* W2N (I41/amd): r2SCAN (remark: not checked against measurements; the phonons aren't converged; the lattice has imaginary phonons at 295 K in one or more functionals) ρ₀λ product along a (constant mean free path approximation) 8.13 ×10⁻¹⁶ Ω m², product of bulk resistivity and electron mean free path for current along c, with constant mean free path 10.5 ×10⁻¹⁶ Ω m², direction-averaged ρ₀λ product (constant mean free path approximation) 8.79 ×10⁻¹⁶ Ω m²
* RuAl₂ intermetallic (I4/mmm, No. 139), cell and coordinates from the r²SCAN meta-GGA: PBEsol (remark: its Fermi surface is small, so slight doping could change this greatly; it has a gap, or nearly one, in some functional, so may be no metal) ρ₀λ product along a (constant mean free path approximation) 180 ×10⁻¹⁶ Ω m², product of bulk resistivity and electron mean free path for current along c, with constant mean free path 129 ×10⁻¹⁶ Ω m², ρ·λ (constant-MFP model, with ρ taken as 3/Tr σ) 159 ×10⁻¹⁶ Ω m²
* Ag₂ScAl intermetallic (Fm3̄m, No. 225): LAK (remark: not checked against measurements) ρλ at constant λ 15.2 ×10⁻¹⁶ Ω m²
* beta-NbPt₃, relaxed using the r2SCAN functional, a the shortest axis and c the longest: PBEsol ρ·λ (constant-MFP model, with ρ taken as 3/Tr σ) 23.8 ×10⁻¹⁶ Ω m²
* YNiGa (Pnma), r2SCAN structure, axes b < a < c: PBEsol ρ₀λ product along a (constant mean free path approximation) 14.7 ×10⁻¹⁶ Ω m², resistivity–mean free path product for transport along b, constant-λ approximation 12.7 ×10⁻¹⁶ Ω m², product of bulk resistivity and electron mean free path for current along c, with constant mean free path 22.8 ×10⁻¹⁶ Ω m², ρ·λ (constant-MFP model, with ρ taken as 3/Tr σ) 15.8 ×10⁻¹⁶ Ω m²
* Ni2TaGa (Fm-3m), r2SCAN structure: HSE06 (remark: the lattice has imaginary phonons at 295 K in one or more functionals) ρλ at constant λ 13.5 ×10⁻¹⁶ Ω m²
* Pt₁₃In₉ intermetallic (C2/m, No. 12), r2SCAN-relaxed structure, b < c < a: HSE06 ρ·λ (constant-MFP model, with ρ taken as 3/Tr σ) 22.5 ×10⁻¹⁶ Ω m²
* γ′-Cu₃Al, with b the longer of the a and b axes: r2SCAN + SOC (remark: not checked against measurements) ρ₀λ product along a (constant mean free path approximation) 6.78 ×10⁻¹⁶ Ω m², resistivity–mean free path product for transport along b, constant-λ approximation 8.59 ×10⁻¹⁶ Ω m², product of bulk resistivity and electron mean free path for current along c, with constant mean free path 7.95 ×10⁻¹⁶ Ω m², direction-averaged ρ₀λ product (constant mean free path approximation) 7.70 ×10⁻¹⁶ Ω m²